Be2CdSe2Te4Zn3 [C2, No. 5] (+1% uniaxial strain along [100]) was studied in HSE06 (remark: without LO-TO splitting), where its top zone-centre optical mode equals 463 1/cm.
Within r²SCAN, Ag4As4Au3Cu [I-42m, No. 121] is found to have a calculated bandgap energy of 0.0 eV.
Mg2O4Si [I-42d, No. 122] was studied in B1WC, where its calculated bandgap energy equals 6.0 eV. In experiments on Mg2O4Si (forsterite, Pnma), the band gap is 8.4 eV (single crystal).
Within PBEsol, Nb4W5 [P-3m1, No. 164] is found to have a lowest zone-center optical phonon frequency (negative if imaginary) of 109.8 1/cm.
Within LDA, As2Ca2Sr [P-3m1, No. 164] is found to have an average volume per atom of 29 Å³ per atom.
CsH4KN2 [Pm, No. 6] was studied in HSE12, where its calculated bandgap energy equals 3.6 eV.
Within HSE06, H6NaRuSc [F-43m, No. 216] (on the lattice of NaYRuH6) is found to have a calculated smallest direct gap of 3.666 eV.
Within r2SCAN-L, AsCu3Mg2 [R-3m, No. 166] is found to have an electronic density of states near the Fermi level (within about 0.2 eV) of 0.267 states/eV per atom.
Hg2S2Te3Zn3 [Imm2, No. 44] (-1% uniaxial strain along [100]) was studied in HSE06, where its calculated bandgap energy equals 0.6 eV.
Within PET-MAD-S 1.6 (machine-learned potential), Al2CuV [P4/mmm, No. 123] is found to have an elastic stiffness c44 of 109.3 GPa, a Hill-averaged Poisson ratio of 0.218, a longitudinal sound velocity v_l (polycrystalline) of 7.038 km s⁻¹, a polycrystalline shear wave velocity of 4.228 km s⁻¹ and a θ_D from the mean sound velocity of 586.9 K.
Within r2SCAN+rVV10+SOC, Ag3Hg2In3Te8 [P-4] (remark: doubtful: the gap is so narrow that the bands may be crossed or inverted) is found to have a calculated smallest direct gap of 0.031 eV.
SrGdAu2Ga2 [P-3m1] was studied in LDA, where its net magnetic moment μ equals 1.2 Bohr magnetons per atom.
Within optB86b-vdW, B3InN4 [P-4m2, No. 115] is found to have a ΔE_f of -0.6 eV/atom.
Within HSE06, BiNaO6Zr2 [Imm2, No. 44] is found to have an average volume per atom of 13 Å³ per atom.
Within PBEsol, Ag3AuGa2La2Mg2 [C2, No. 5] is found to have an average volume per atom of 22 Å³ per atom.
Within r²SCAN, AlKSeTe [I212121, No. 24] (on the lattice of AgAlSeTe) is found to have a lowest zone-center optical phonon frequency (negative if imaginary) of -77.73 1/cm, a mean electronic dielectric constant ε_∞ of 4.834 and a directionally averaged long-wavelength refractive index of 2.199.